Calculated properties

1. F on O's site in amorphous In-Ga oxide (In:Ga = 3:1), at an O site originally bonded to Ga at 1.97 Å, In at 2.12 Å, In at 2.19 Å, In at 2.32 Å: DFT-HSE06 (remark: a learned potential made the glass; not checked against measurements; one site in one model) O vacancy filling energy relative to ½F2 (q = +2 empty, q = +1 filled, EF at the CBM, negative if exothermic) -3.86 eV
2. Cu2O (Pn-3m), Pd at the Cu position (Pd_Cu), with the pure elements as reservoirs: rev-vdW-DF2 with HSE06 band edges (remark: not checked against measurements) E_form (EF at midgap) 0.69 eV, stable charge state q at midgap EF 0.00 e
3. borophosphosilicate glass with three B and two P to 14 Si (modelled as Si28B6P4O75), reaction P-O + NH3 → P-NH2 + H-O of one molecule with one P-O bond, at the bond with the lowest transition state found: r2SCAN on r2SCAN+rVV10 geometries (remark: barely checked against measurements; the glass is a bond-switching model; probably about 0.2 eV too low, to judge by coupled cluster on molecules; includes the molecule's move from another atom, where it may react more easily) activation energy relative to the molecule's lowest-energy state next to the bond 1.95 eV
4. the aqueous cleavage of the Si-Si bond of SiH(SiH3)2-SiH3 (a cluster model of silicon) by F⁻ with NH4⁺, 3 further explicit waters, etchant at 1 mol/L, its parts already together, associative path: ωB97M-V/SMD//B3LYP-D4 (remark: this method missed its lab check) ΔG of the reactant complex vs. separated reactants (25 °C) 23.4 kJ/mol, G_rel of the 1st TS (forming Si–F bond, 25 °C, zero at separated reactants) 69.7 kJ/mol, ΔG(INT1, adduct) at 25 °C relative to separated reactants 59.9 kJ/mol, Gibbs energy of the second transition state relative to the separated reactants (Si-O forms and Si-Si breaks, 25 °C) 118.7 kJ/mol, free energy of intermediate 2, with the bond cleaved and a new group on the centre, relative to the isolated reactants at 25 °C 112.6 kJ/mol, ΔG(TS3, H transfer) vs. separated reactants at 25 °C 113.4 kJ/mol
5. Al(N(CH3)2)2(Cp)* → Al(N(CH3)2)(Cp)* + N(CH3)2* on the Al/Sc-terminated Al3Sc(111) surface: optB88-vdW//rev-vdW-DF2 (remark: the same calculation in rev-vdW-DF2 missed its lab check) ETS − EIS, with the adsorbed reactant as initial state 0.64 eV, TS energy vs. gas-phase reactant -1.62 eV
6. Cl on O's site in amorphous In-Ga-Zn oxide (In:Ga:Zn = 1:1:2), at an O site originally bonded to Zn at 1.97 Å, Zn at 2.07 Å, In at 2.13 Å, In at 2.29 Å, Fermi level at the conduction band minimum, against ½Cl2 and ½O2: DFT-r2SCAN (remark: a learned potential made the glass; not checked against measurements; one site in one model) E_f (q = +1) 1.37 eV
7. freestanding (001)-oriented antipolar Pbca HfO2 thin film with a thickness of 6 cation layers, indexed on a 10.0 × 5.2 × 5.0 Å cell, at -3% biaxial strain, bare: one-shot HSE06 on r2SCAN+rVV10 orbitals and geometries (remark: not checked against measurements; the k-mesh can miss a band edge) average ionization potential of the two surfaces 7.76 eV, electron affinity χ (two-surface average) 2.85 eV, computed band gap (counting any surface states) 4.91 eV
8. m-ZrO2, Hg at the Zr position (Hg_Zr), net spin 1 μB at charge -3 and 0 μB at charge -4: DD-r2SCAN (remark: one charge is never the lowest (negative U); it has rearranged away from the named sites; such values missed their lab check) structural relaxation energy of the q = -3 state from the atomic positions of the q = -4 state 1.36 eV, SHR in charge state -3, from the geometry of charge state -4 86, effective phonon energy ħΩ in charge state -3, along the -3/-4 configuration coordinate 13 meV, structural relaxation energy of the q = -4 state from the atomic positions of the q = -3 state 1.56 eV, SHR in charge state -4, from the geometry of charge state -3 75, effective phonon energy ħΩ in charge state -4, along the -3/-4 configuration coordinate 18 meV
9. amorphous Al2O3 with 7.2×10¹⁴ OH/cm², tricarbonyl(cycloheptatriene)molybdenum adsorbed on a full inhibitor layer of acetic acid (bound by AcOH + OH* → C2H3O2* + H2O; 5.4 per nm²), less one molecule per cell,, 1.11 nm² cell: rev-vdW-DF2//r2SCAN+rVV10 (remark: not checked against measurements; one patch of a glass that a learned potential made; the reference layer relaxed to a lower form; the slab has a lower form) molecular E_ads, negative for exothermic adsorption -0.73 eV
10. ZnGaInO4 (P2/m), Os at the Ga position (Os_Ga), with its cations ordered, in its lowest form at each charge: DFT-r2SCAN (remark: the spin is unsure; not checked against measurements) relaxation volume for q = +1, EF at the VBM 7.2 Å^3, charge-state +1 relaxation volume, Fermi level pinned to the conduction band edge 10.4 Å^3, ∂E^f/∂ε_biax, (001) plane, tensile ε > 0, q = +1, EF = VBM 11 meV/%, formation energy strain slope, uniaxial tension ∥ [100], q = +1, EF − E_VBM = 0 5 meV/%
11. TiN (100), bare, dicarbonyl(methylcyclopentadienyl)(nitrosyl)molybdenum adsorbed on a full inhibitor layer of acetic acid (bound by AcOH → C2H3O2* + ½ H2; 5.6 per nm²), 1.78 nm² cell: transition-state theory on optB88-vdW//r2SCAN+rVV10 (remark: not checked against measurements; with estimated vibrations) log10 k_des (k_des in s⁻¹) for desorption of the intact molecule at 150 °C 12.0
12. AlH3(N(CH3)3) adsorbed on Al/Rh-terminated RhAl(110): rev-vdW-DF2 (remark: this method missed its lab check) surface binding energy of the adsorbate, Eb (negative if bound) -3.18 eV, formation energy (reference phases: Al(s), CH4(g), NH3(g), H2(g)) -0.57 eV
13. removal of one neutral bromine atom from InFBr2⁺ in vacuum to leave InFBr⁺: ωB97M-V//ωB97X-D3(BJ) (remark: not checked against measurements) ΔE of dissociation at 0 K 0.77 eV
14. amorphous Si2N2O surface model with NH2, OH and NH groups at respective areal densities of 1.7, 3.4 and 3.4 nm⁻², reaction N-H* + MoCl5 → N-MoCl4* + HCl at a full inhibitor layer of (dimethylamino)trimethylsilane (bound by SiMe3(NMe2) + H* → SiC3H9* + C2H7N; 2.5 per nm²), 1.18 nm² cell: HSE06-D3(BJ)//r2SCAN+rVV10 (remark: not checked against measurements; its edge-sharing tetrahedra may be unusually reactive; one patch of a glass that a learned potential made; the slab has a lower form) transition-state energy referenced to the reactants at infinite separation -0.14 eV, shift of the transition-state energy by the inhibitor, inhibited less uninhibited surface, each at its best site 0.54 eV, reaction energy from the separated reactants to the separated products 0.14 eV
15. c-BN, B on the N site (B_N), in its lowest form at each charge: DFT-r2SCAN (remark: not checked against measurements) relaxation volume for q = -1, EF at the VBM 4.9 Å^3, charge-state -1 relaxation volume, Fermi level pinned to the conduction band edge 4.3 Å^3, ∂E^f/∂ε_biax, (001) plane, tensile ε > 0, q = -1, EF = VBM -187 meV/%, strain sensitivity of the defect formation energy under [110] uniaxial tensile stress, signed minimum over orientations (q = -1, Fermi level at VBM) -117 meV/%, upper limit over orientations of the formation energy vs. tensile strain slope, uniaxial stress along [110], charge -1, Fermi energy at the valence band edge -71 meV/%
16. clean RuAl(110) slab, O atom (in C5CrO5; bonded to C and Cr) of reacted Cr(CO)6 (split into C5CrO5 (on Al and Ru) and CO (on Al and Ru)), coverage 1.00 per nm²: r2SCAN ΔSCF on r2SCAN+rVV10 geometries (remark: not checked against measurements; other products may be lower) chemical shift of the oxygen 1s binding energy relative to oxygen bonded to carbon in Cr(CO)6 vapour, corrected by adding the work function of the adsorbate-free surface -4.21 eV, initial-state part of BE(O 1s) + Φ(adsorbate-free surface) − BE(1s of C-bonded O in Cr(CO)6 gas) -1.23 eV, final-state component ΔE_final of the O 1s shift from O bonded to C in Cr(CO)6 gas, after addition of the work function of the surface without adsorbate -2.98 eV
17. (Mg, Hf)-codoped w-Al0.75Sc0.25N with Mg on 4.17% and Hf on 4.17% of cation sites, stress-free, one quasi-random Al32Sc12Hf2Mg2N48 cell, single domain: r2SCAN+rVV10 (remark: this method missed its lab check) d33 18.6 pm/V, d31 -6.9 pm/V, d15 -2.7 pm/V, effective piezoelectric coefficient d33,f of a clamped film along c 10.62 pm/V
18. pristine cobalt (0001) substrate, Si atom (in H5NSi3; bonded to H and N, and to 3 Co of the surface) of reacted trisilylamine (split into H8NSi3 (on Co) and H (on Co)), coverage 1.19 per nm²: r2SCAN on r2SCAN+rVV10 geometries (remark: other products may be lower) ground-state q_Bader(Si) 2.22 e, q_Bader(Si) with the core hole (hole charge included) 1.19 e, number of electrons gained by the adsorbate on core-hole formation from Bader analysis, which overestimates the charge transfer 1.66
19. an isolated pair of neutral Rb and Os atoms, lowest electronic state found, head-on collision, by centre-of-mass energy: scalar-relativistic LDA (remark: not checked against measurements; lacks spin-orbit coupling, which matters here) distance of closest approach at 1 eV 1.960 Å, distance of closest approach at 3 eV 1.834 Å, distance of closest approach at 10 eV 1.645 Å, distance of closest approach at 30 eV 1.433 Å, distance of closest approach at 100 eV 1.173 Å
20. bixbyite In2O3 (Ia-3), Ga at the In position adjacent to N at the O position (Ga_In–N_O), charge -1, on the In site with 6 O at 2.18 Å, atom: In with 1 N at 2.16 Å and 5 O at 2.16 to 2.29 Å, 2.2 Å from the defect: PBEsol ΔSCF on r2SCAN geometries (remark: such values missed their lab check, which had only other elements) In 3d core-level shift relative to the same site in the perfect crystal -0.64 eV, In 3d XPS chemical shift vs. the mean of all indium sites in the defect-free crystal -0.63 eV
21. wurtzite AlN (P63mc), Ge on Al's site next to Si on Al's site, in its lowest form at each charge: DFT-HSE06 (remark: not checked against measurements) change in defect formation energy at -1.5% volumetric strain under hydrostatic deformation, charge state 0 97 meV, change in defect formation energy at +1.5% volumetric strain under hydrostatic deformation, charge state 0 -97 meV, formation enthalpy change of the defect in charge state 0 with -2% equibiaxial strain in the (001) plane -130 meV, formation enthalpy change of the defect in charge state 0 with +2% equibiaxial strain in the (001) plane 85 meV, formation energy at -1% strain under [100] uniaxial stress relative to the unstrained crystal, charge state 0, energetically most favourable orientation -34 meV, formation energy at +1% strain under [100] uniaxial stress relative to the unstrained crystal, charge state 0, energetically most favourable orientation 11 meV
22. the bcc Mo(001) / 15.1 O atoms per nm² / bcc Mo(001) junction, listed from the bottom up, close-packed rows parallel: DFT-r2SCAN (remark: an idealized interface; a lower structure may exist) mean Bader charge of the interlayer's O atoms -1.19 e, shortest O–Mo interatomic distance 1.96 Å
23. amorphous SiO2 structure of typical density obtained via bond-switching moves, reaction Si-O + H2O → Si-OH + H-O of one molecule with one Si-O bond, at one 1.64 Å bond picked for a low product, with the attacked Si bonded to 4 O, and the leaving O to 2 Si at an angle of 143° to the bond, in the product: r2SCAN+rVV10 (remark: the glass is a bond-switching model) net atomic charge on the attacked Si (Bader) 3.25 e, QTAIM charge of the leaving O atom -1.46 e, Bader charge of the molecule-derived O -1.48 e, Bader charge on the transferred H atom 0.66 e
24. gas-phase reaction PI3 + NH3 → PI2(NH2) + HI: r2SCAN-D4//PBE0-D3(BJ) (remark: not checked against measurements; the barrier from the reactants' complex may be much higher) enthalpy of activation at 298 K (one step, relative to separated reactants) 23.1 kJ/mol
25. ZrCl4 adsorbed on Ir(111)-(2×2)-O with 0.25 ML O in fcc hollows, coverage 0.98 per nm², intact: r2SCAN+rVV10 shortest bond from adsorbate Zr to surface Ir 2.80 Å, shortest bond from adsorbate Cl to surface Ir 2.42 Å, shortest bond from adsorbate Zr to surface O 2.15 Å, largest Δr(Zr–Cl) upon adsorption 0.246 Å
26. pair of neutral Tc and Lu atoms in vacuum, lowest electronic state found, relative to the separate atoms: scalar-relativistic r2SCAN (remark: not checked against measurements) pair potential V(r) at r = 0.8 Å 587.6 eV, pair potential V(r) at r = 0.9 Å 344.4 eV, pair potential V(r) at r = 1 Å 203.5 eV
27. pair of neutral B and Pd atoms in vacuum, lowest electronic state found, head-on collision, by centre-of-mass energy: scalar-relativistic LDA (remark: not checked against measurements) distance of closest approach at 1 eV 1.284 Å, distance of closest approach at 3 eV 1.239 Å, distance of closest approach at 10 eV 1.132 Å, distance of closest approach at 30 eV 0.980 Å, distance of closest approach at 100 eV 0.782 Å, distance of closest approach at 300 eV 0.586 Å
28. substitutional N on the O site in amorphous In-Zn-O (In:Zn = 1:3), at an O site originally bonded to Zn at 1.95 Å, Zn at 1.98 Å, Zn at 2.01 Å, In at 2.22 Å: DFT-r2SCAN (remark: a learned potential made the glass; not checked against measurements, and a related check on crystals missed; one site in one model) O vacancy filling energy relative to ½N2 (q = 0 empty, q = -1 filled, EF at the CBM, negative if exothermic) -0.31 eV, O vacancy filling energy relative to ½N2 (q = +2 empty, q = -1 filled, EF at the CBM, negative if exothermic) -0.78 eV
29. W_4 on clean Ta-terminated θ-TaN(0001), lowest flat-lying form: DFT-PBEsol shortest W-W distance in the cluster 2.50 Å, shortest distance to a surface Ta atom 2.60 Å, cluster net charge from Bader analysis -1.29 e, ms of the cluster (Hirshfeld, net) 0.0 μB, adhesion energy of the cluster to the support, without cluster relaxation energy (positive = attractive) 16.89 eV
30. an isolated pair of neutral O and Fe atoms, lowest electronic state found, head-on collision, by centre-of-mass energy: scalar-relativistic Hartree-Fock (remark: not checked against measurements) distance of closest approach at 3 eV 1.347 Å, distance of closest approach at 10 eV 1.171 Å, distance of closest approach at 30 eV 0.968 Å, distance of closest approach at 100 eV 0.727 Å, distance of closest approach at 300 eV 0.550 Å, distance of closest approach at 1000 eV 0.3761 Å
31. Zr-for-Ti substitution in amorphous Ti42C17N41, mean over sites: DFT-r2SCAN (remark: not checked against measurements; a learned potential made the glass; sites were chosen for an easy hop of the host's atom) migration energy for exchange with a neighbouring Ti vacancy 1.05 eV
32. argutite (GeO2), Si at the Ge position adjacent to an O monovacancy (Si_Ge–V_O), charge +2, atom: O with 1 Si at 1.65 Å and 2 Ge at 1.89 Å, 1.7 Å from the defect: HSE06 ΔSCF on r2SCAN geometries (remark: such values missed their lab check) O 1s core-level shift relative to the perfect crystal 1.40 eV